DFT results

With PET-MAD-S 1.6 (machine-learned potential), we obtain for a copper-for-aluminum substitution in AlB2 (aluminum diboride) (P6/mmm, no. 191) (substituted fraction x = 1/8) a substitution energy of 0.9 eV.
With rSCAN, we obtain for a neutral vacant germanium site (site 2 of 4) in Ge2Si (C2, no. 5) (cell size N_atoms = 24) a theoretical energy separation between the highest filled and lowest empty states of 0.000 eV.
With DFT (PBEsol), we obtain for a neutral vacant arsenic site (site 1 of 4) in Ga7P3As4 (Imm2, no. 44) (28-atom supercell, elemental reference states) a defect formation energy of 3.0 eV.
Calculations on the (101) surface of Pt3Cu4 (I4/mmm) (8.2 Å film) with optB88-vdW yield a DOS near EF (about ±0.2 eV) of 0.711 states/eV per atom.
With PET-MAD-S 1.6 (machine-learned potential), we obtain for a HfTiNbPd(110) slab (P4mm, no. 99) (film thickness 4.6 Å) a specific surface energy of 1.9 J m-2.
With hybrid DFT (HSE06), we obtain for Sb substituting for Ti in 1T-TiS2 (P-3m1) (1 in 9) (remark: doubtful: it includes the strain energy of another functional's geometry) a substitution energy of 4.4 eV.
Calculations on a KNa2P(010) slab (Pmmn, no. 59) (film thickness 9.6 Å) with DFT (PBEsol) yield an ionization potential of 2.6 eV.
With DFT (PBEsol), we obtain for Ca2Ni2Ga3 (C2/m) a volume per atom of 18 A^3/atom.
With DFT (PBEsol), we obtain for a neutral vacant tin site (site 2 of 3) in La2Pd3InSn4 (P-4m2, no. 115) (cell size N_atoms = 30) a DOS near EF (about ±0.4 eV) of 0.457 states/eV per atom.
Calculations on a V4Pt5Au(110) slab (P4/mmm, no. 123) (film thickness 7.6 Å) with vdW-DF3-opt2 yield a work function Φ of 5.2 eV.
Calculations on Li6P2Te3Se5 (P1, no. 1) with DFT (r2SCAN) yield an E_form of -0.8 eV/atom.
With B3LYP, we obtain for ZnAs2 (P21/c) a theoretical largest eigenvalue gap in the neighborhood of the Fermi level of 1.362 eV and a theoretical energy separation between the highest filled and lowest empty states of 1.362 eV. Experiment gives it a band gap of 0.92 eV.
Calculations on HgAuCu4Sb2S8 (Amm2, no. 38) with DFT (LDA) (remark: doubtful: it includes the strain energy of another functional's geometry) yield an alloy formation enthalpy from the I-42m parent compounds AuCu2SbS4 and HgCu2SbS4 of 1.505 meV atom⁻¹.
With r²SCAN+SOC, we obtain for a WRh3(10-11) slab (P6_3/mmc, no. 194) (film thickness 6.4 Å) a work function Φ of 4.6 eV.
With DFT (r2SCAN), we obtain for a neutral zinc self-interstitial in Ba3Mg2Zn (P4/mmm, no. 123) (cell size N_atoms = 24) a DOS near EF (about ±0.4 eV) of 0.844 states/eV per atom.
Calculations on Cu substituting for Ni (next to 8 Ni and 4 V) in V4Ni5 (I4/mmm) (1 in 15) with BEEF-vdW (remark: doubtful: it includes the strain energy of another functional's geometry) yield a substitution energy of 0.5 eV.
With DFT (PBEsol), we obtain for a ScHf2Zr4(11-20) slab (R-3m, no. 166) (film thickness 7.9 Å) a specific surface energy of 1.8 J m-2.
With PBEsol+DMFT, we obtain for WMoRhCo5 (Amm2, no. 38) a largest local d moment surviving at long times in the paramagnet of 0.274 μB, a maximum equal-time d-shell moment of 1.771 μB and a quasiparticle mass enhancement 1/Z of 1.512.
With r²SCAN+SOC, we obtain for KIrF6 (potassium hexafluoroiridate(V)) (R-3m, no. 166) a largest on-site spin moment of 1.192 μB and a maximum absolute m_orb over all atomic sites of 0.094 μB.
Calculations on TaMn5Al4 (P4/mmm, no. 123) with MACE-MPA-0 (machine-learned potential) yield an E_form of -0.3 eV/atom.
With optB88-vdW, we obtain for an iodine-for-tellurium substitution in MgPtTe (F-43m, no. 216) (substituted fraction x = 1/8) a DOS near EF (about ±0.4 eV) of 0.216 states/eV per atom.
Calculations on a MgLa2Al(110) slab (Fm-3m, no. 225) (film thickness 5.4 Å) with hybrid DFT (HSE06) yield a work function Φ of 3.0 eV.
Calculations on BaCaGa6SiGe (Amm2) with MS0 (remark: doubtful: it includes the strain energy of another functional's geometry) yield an alloy formation enthalpy from the Amm2 parent compounds Ba2Ga6SiGe and Ca2Ga6SiGe of 7.313 meV atom⁻¹.
Calculations on a neutral Ta interstitial in Ta2NbMoSe8 (Imm2) (24-atom cell, from the pure elements) with SevenNet-0 (machine-learned potential) (remark: doubtful: it includes the strain energy of another functional's geometry) yield a defect formation energy of 0.2 eV.
Calculations on the (100) surface of MgPdGa (I4mm) (8.1 Å film) with hybrid DFT (HSE06) (remark: doubtful: it includes the strain energy of another functional's geometry) yield a specific surface energy of 1.3 J m-2.
Calculations on Zr3TaWC5 (Cm) with DFT (PBEsol) yield a DOS near EF (about ±0.4 eV) of 0.272 states/eV per atom.
With DFT (r2SCAN), we obtain for Sc5Si2Sb (Fmmm, no. 69) a lattice constant a of 10.24 Å, a cell parameter along the b axis of 10.24 Å and a unit-cell edge length c of 12.69 Å.
Calculations on NiAg7Au4In4 (P-43m, no. 215) with hybrid DFT (HSE06) yield a theoretical band gap of 0.0 eV.
Calculations on a TaPd2(001) slab (I4/mmm, no. 139) (film thickness 4.2 Å) with hybrid DFT (HSE06) yield a DOS near EF (about ±0.2 eV) of 0.871 states/eV per atom.
With DFT (r2SCAN), we obtain for a Pd8Si2P(110) slab (C2/m, no. 12) (film thickness 3.9 Å) a DOS near EF (about ±0.2 eV) of 0.491 states/eV per atom.
With r²SCAN+rVV10, we obtain for a neutral K vacancy in KHg2AlS4 (I222) (32-atom cell, from the pure elements) a defect formation energy of 4.7 eV.
Calculations on the (001) surface of RhAsS (P213) (14.4 Å film) with DFT (PBEsol) yield an ionization potential of 5.0 eV.